First-principles data

Ge(100) 2×1 with each dimer SH-capped on one atom and H-capped on the other, the SH-capped atoms all on the same side of the row, etch step (*Ge)2(*GeH)Ge(SH) + HF(g) + H2O(g) → (*Ge)2GeF(SH) + *GeH2 + H2O(g) (HF breaking the Ge-Ge dimer bond, with H2O as the proton's relay), at a site where one Ge atom starts bonded to S at 2.26, Ge at 2.45, Ge at 2.46, Ge at 2.50 Å, 1.28 nm² cell; rev-vdW-DF2//r2SCAN+rVV10 (remark: not checked against measurements); E_coads of both molecules before reaction (negative if bound) -1.03 eV; reaction energy from the separated reactants to the separated products -0.23 eV; reaction energy to the adsorbed products, referenced to the separated reactants, excluding desorption -0.56 eV; product desorption energy 0.32 eV
intermediate of the gas-phase reaction CoCp2 + Si(OCH3)(OSiH3)3 → Co(CH3O)Cp + Si(OSiH3)3(cyclo[CHCHCHCHCH]), doublet, with both the old and the new bonds; second reactant: a molecular model of a methoxy group; surface modeled: silica; PW6B95-D3(BJ)//ωB97X-D3(BJ) (remark: not checked against measurements); enthalpy relative to the separated reactants at 298 K 130.5 kJ/mol
P diffusion along the (11-21)[1-100] symmetric tilt grain boundary in hcp Ru; GGA-PBEsol (remark: the same calculation in r2SCAN missed its lab check); ΔE_seg (reference: most stable solute site in bulk Ru, negative = segregation favored) -1.15 eV
parallel bilayer of CdI2-type PbBr2 in AbC CaB stacking, sites lettered from the bottom, anions in capitals; optB86b-vdW (remark: not checked against measurements; sensitive to the choice of valence shells); relative stacking energy (AbC AbC taken as zero) 84.81 meV per unit cell; interlayer distance between facing atomic planes 3.770 Å
a Si vacancy near the interface of SiO2 on relaxed Si0.75Ge0.25(001), 1.2 Å into the Si0.75Ge0.25 from interface 1, at a site bonded to 1 Ge + 1 O + 2 Si; r²SCAN (remark: one site in one model; includes a wider rearrangement of the stack; its rebonding leaves an atom further out short of a bond; not converged with the cell's size; the same calculation in HSE06 missed its lab check); spacing of the (q/q−1) and (q+1/q) charge transition levels, U_eff = ε(q/q−1) − ε(q+1/q), at q = -1 0.20 eV
C in Fd-3m, Ag on C's site, charge -1, spin 1, about C3v symmetry, nucleus: C with 4 C at 1.50 to 1.57 Å, 2.56 Å from the atom with the most spin, mean of 6 alike; HSE; A_iso(¹³C) -7.57 MHz; ¹³C anisotropic hyperfine parameter b (A∥ = a + 2b) 0.56 MHz; Voronoi spin population of the atom 0.005 electrons; l = 0 projected spin population in the atom's PAW sphere -0.002 electrons; integrated p spin density inside the atomic PAW sphere -0.009 electrons
bcc Fe in Im-3m, W on Fe's site; RPBE (remark: this method missed its lab check); ΔE^f (hydrostatic, ΔV/V0 = -1.5%) 110 meV; ΔE^f (hydrostatic, ΔV/V0 = +1.5%) -103 meV; strain-induced change in formation energy, (110) biaxial strain of -2% 197 meV; strain-induced change in formation energy, (110) biaxial strain of +2% -119 meV; ΔEf at -1% strain under uniaxial stress along [100] 23 meV; ΔEf at +1% strain under uniaxial stress along [100] -20 meV
P21/c monoclinic phase of Hf0.5Zr0.5O2 with Zn dopants at 3.12% of cation sites and charge-neutralizing O vacancies at 1.56% of sites, clamped to the polar phase's (111) plane at -2% biaxial strain, in its own lowest orientation, one quasi-random Zr16Hf15ZnO63 cell; r2SCAN+rVV10 (remark: not checked against measurements; the monoclinic phase is strongly distorted); energy relative to the polar orthorhombic Pca2_1 film 10.5 meV per formula unit
As vacancy near the pseudomorphic In0.5Ga0.5As/InP(001) interface, 3.7 Å into the In0.5Ga0.5As from interface 1, at a site bonded to 2 Ga + 2 In; HSE (remark: one site in one model; one charge is only metastable; not converged with the cell's size; this method missed its lab check; includes rebonding); 1D configuration coordinate offset ΔQ, charge states +1/-1 12.3 amu^½ Å
alpha-gallium nitride, B–vacancy defect pair (B(Ga)–V(N)), charge +3, Cs symmetry, local vibrational mode: the 4th highest of 9; r²SCAN (remark: may lie within the host's longitudinal optical band); harmonic vibrational frequency 758 cm⁻¹; ω_harm (defect B: ¹¹B → ¹⁰B) 782 cm⁻¹
a-InGaZnO (In:Ga:Zn = 1:4:1), O atom (neighbours Ga at 1.77 Å (which has 4 O), Zn at 1.89 Å (3 O), Zn at 1.97 Å (4 O); 2.94 Å from the defect) at an O vacancy (charge +2; the missing O was bonded to 3 Ga; nearest metals Ga at 2.3 Å, Ga at 2.3 Å, Ga at 2.9 Å, Zn at 3.0 Å and Ga at 3.0 Å); LAK with a full core hole on r2SCAN geometries (remark: such values missed their lab check; a learned potential made the glass; includes a lasting rearrangement of the glass); oxygen K-edge absorption threshold shift ΔE relative to the same atom in the absence of the defect -0.24 eV; ΔE_centroid (O K-edge XAS, relative to the same atom without the defect) 0.22 eV
tungsten in Im-3m, no. 229, ordered alloy with Pt substituting for 1 of 16 W atoms, neutral W15Pt cell of symmetry Pm-3m, in tension along [100], other stresses relaxed; GGA-PBEsol; true axial stress σt under 15% tensile strain 20.1 GPa
solid Cd(C8H18O4)(hfac)2 (C8H18O4 has SMILES COCCOCCOCCOC), molecular crystal, space group Pna21, 4 formula units per primitive cell; r2SCAN+rVV10//rev-vdW-DF2 (remark: the same calculation in rev-vdW-DF2 missed its lab check on differences between like compounds; melting and decomposition are ignored; a very soft mode may overstate the entropy and pressure); decimal logarithm of the saturated vapour pressure in Pa at 25 °C -7.4; decimal logarithm of the saturated vapour pressure in Pa at 75 °C -3.6; decimal logarithm of the saturated vapour pressure in Pa at 125 °C -0.8; decimal logarithm of the saturated vapour pressure in Pa at 175 °C 1.4; subl. temp. (VP = 1 mmHg) 469 K
bare β-Ga2O3 (010) surface, Mo atom (bonded to 6 F, and to O of the surface) of intact adsorbed MoF6, coverage 0.73 per nm²; PBEsol ΔSCF on r2SCAN+rVV10 geometries (remark: its lab check passed, but had no case like this; the surface is metastable, as it has a lower form; partly dissociated, with a bond stretched by over 18%; its calibration, in a metal, may not carry over; at best metastable, as a reacted form is lower; a bond of the surface opens; less sure, as electrons probably drifted into a level that the hole pulls down; functionals disagree widely; less sure for a transition metal in a compound); Mo 3d5/2 core-level binding energy (CLBE, from the surface's pre-adsorption vacuum level, aligned to one measured peak) 239.19 eV
Si-N cleavage by F⁻(aq) + NH4⁺(aq) in Si(NH2)(OH)2-N(SiH3)2 (SiN cluster model), 3 further explicit waters, etchant at 1 mol/L, its parts already together, associative path; ωB97M-V/C-PCM//B3LYP-D4 (remark: this method missed its lab check; the change with temperature is unreliable; ωB97M-V's Si-N barriers are far below those from measured etch rates); log10 of the per-bond transition state theory rate in s⁻¹ at 80 °C with 1 M preformed etchant complex 2.6
4H-silicon carbide, Cl–Sc defect pair (Cl(C)–Sc(Si)), in its lowest form at each charge; HSE (remark: not checked against measurements); (2+/+) defect level above the top of the valence band 2.17 eV; pressure coefficient of the (+2/+1) charge transition level with respect to the valence band edge 8 meV/GPa; d(EC − ET)/dp, +2/+1 level -6 meV/GPa